Computed values

Calculations on a (10$\bar{1}$0)-oriented Mg$_{5}$Au surface (#155) (7.7-Å-thick slab) with PBE yield a mean density of states in a window of roughly ±0.2 eV centred on E$_{F}$ of 0.488 states/eV per atom. With SevenNet-0 (machine-learned potential), we obtain for SrPbRu2O6 (I-42m) a ΔE$_{f}$ of -1.39 eV/atom.